We ran r²SCAN-D4/SMD//B3LYP-D4 on Si–Si bond rupture in aqueous medium with HF2⁻ as the etching species (silicon represented by the cluster Si(SiH3)(OH)F–SiH3) (3 additional explicit water molecules, 1 M etchant, associative pathway, not the lowest path found) (remark: this method missed its lab check) and found that its largest free energy barrier at 25 °C measured from the reactants or any preceding minimum is 56.9 kJ mol⁻¹.
We ran DFT-LDA on planar-constrained hexagonal h-Ga0.75Sc0.25N with 8.33% of the cations replaced by Gd (fully relaxed, single Ga32Sc12Gd4N48 SQS) (remark: the same calculation in HSE06 missed its lab check; 4f levels left out) and found that its theoretical E_g (counting any defect levels) is 1.54 eV.
We ran ωB97X-D3(BJ) on the transition state of the gas-phase addition WO2Cl2 + SiH4 → WH(O)(SiH3O)Cl2 (singlet path) and found that its interatomic distance R(Si-H) of the cleaving bond is 1.71 Å, its Mayer bond order (MBO) of the Si–H bond being broken is 0.44, its r_W–H (forming bond) is 1.83 Å, its MBO(W···H) for the bond being formed is 0.48, its r_Si–O (forming bond) is 1.94 Å and its MBO(Si···O) for the bond being formed is 0.55.
When the reaction O-H* + Hf(NMe2)4 → O-Hf(NMe2)3* + HNMe2 (Hf(NMe2)4 = tetrakis(dimethylamido)hafnium) at a full inhibitor layer of (dimethylamino)trimethylsilane (bound by SiMe3(NMe2) + H* → SiC3H9* + C2H7N; 2.7 per nm²), less one molecule per cell, on a-MoO3 with 4.1 OH/nm² (Mo native oxide model) (supercell area of 1.46 nm²) is calculated with optB88-vdW//r²SCAN+rVV10 (remark: not checked against measurements; one patch of a glass that a learned potential made), the reaction energy before product desorption, relative to the separated reactants is -2.08 eV and the energy of the separated products relative to the separated reactants is -1.68 eV.
When the reaction CH3* + H* → CH4(g) (recombinative desorption) at a threefold atom at the trench's edge and the dimer atom that it bears (Ga-CH3 and As-H) on β2(2×4) reconstruction of otherwise bare GaAs(001) (surface supercell of 2.55 nm²) is calculated with ωB97M-V//r²SCAN+rVV10 (remark: not checked against measurements; the surface rearranged as it relaxed), the overall reaction energy, products separated is 0.15 eV, the ΔE_r to the adsorbed product state, prior to desorption is -0.10 eV and the energy required to desorb the gaseous product is 0.25 eV.
We ran r²SCAN+rVV10//PBE0-D3(BJ) on the gas-phase reaction AlBr2I → AlBr2 + I (remark: not checked against measurements) and found that its reaction enthalpy at 298 K is 317.1 kJ mol⁻¹.
We ran rev-vdW-DF2//r²SCAN+rVV10 on the etch step (*C)3SiH + HF(g) + H2O(g) → (*C)3SiF + H2(g) + H2O(g) (HF replacing H, with H2O as the proton's relay) on 4H-SiC(0001), with one H on each top Si atom (0.98 nm² cell) (remark: not checked against measurements; on the hexagonally stacked one of this polytype's two terraces) and found that its energy of co-adsorption of both molecules prior to reaction (exothermic negative) is -0.61 eV, its energy of the separated products relative to the separated reactants is -1.27 eV, its reaction energy from separated reactants to adsorbed products is -1.51 eV and its ΔE for desorbing both volatile reaction products is 0.24 eV.
We ran r²SCAN with HSE06 band edges on Ti on the Ga site in IGZO (R3m) (dopant-favourable growth limit, (Δμ_Ti, Δμ_Ga) = (-3.92, -0.8) eV with respect to the elements) (remark: not checked against measurements) and found that its energy of formation for net charge +1 with the electron chemical potential at the VBM is -2.67 eV and its E_form (E_F at midgap) is -1.15 eV.